Computed values

| compound | space group | system | functional | remark | EA [eV] |
|---|---|---|---|---|---|
| orthorhombic CuInSeS(101) surface | #24 | top layer S, then In, from the bulk band edges | r2SCAN meta-GGA | - | 5.13 |
| BaHo2PdO5 | P4/mbm | (100) surface, ending in Ho over 2 O, from the bulk band edges | HSE06 hybrid DFT | 4f levels left out | -0.10 |
| triclinic Ba3Sb2O6(01-1) surface | #2 | top layer Ba, then O, from the bulk band edges | r2SCAN meta-GGA | - | 0.46 |
| monoclinic BiO2 (bismuth tetroxide) | #15 | (100) surface, top layer half a plane of Bi, then O, from the bulk band edges | HSE06 hybrid DFT | - | 3.88 |
| cubic BaSrAuAs(111) surface | #216 | top layer half a plane of Au, then Ba, from the bulk band edges | HSE06 hybrid DFT | - | 2.14 |
| orthorhombic Ca5Ga2Sb6(010) surface | #55 | top layer Sb, then Sb and Ca, from the bulk band edges | r2SCAN+rVV10 | - | 3.79 |
| MgSiP2 | Pna21 | (110) surface, ending in MgP over Mg, from the bulk band edges | HSE06 hybrid DFT | - | 3.18 |
| GdInO3 | P63cm | (21-30) surface, ending in half a plane of O over 0.5 In (out of GdInO), half a plane of O, GdIn0.5O2 (out of GdInO3) and GdInO3, from the bulk band edges | HSE06 hybrid DFT | - | 3.00 |
| orthorhombic RbH2PO2 (rubidium hypophosphite) | #62 | (210) surface, top layer H, then O, from the bulk band edges | r2SCAN meta-GGA | - | 0.60 |
| orthorhombic KClO3 (Berthollet's salt) | #62 | (100) surface, top layer 2 O, then K, from the bulk band edges | HSE06 hybrid DFT | - | 0.28 |
| monoclinic BiMgVO5(10-2) surface | #14 | top layer half a plane of O, then half a plane of O and Mg, from the bulk band edges | HSE06 hybrid DFT | - | 3.84 |
| monoclinic CaCuP2O7(001) surface | #14 | top layer O, then Ca, from the bulk band edges | HSE06 hybrid DFT | - | 4.01 |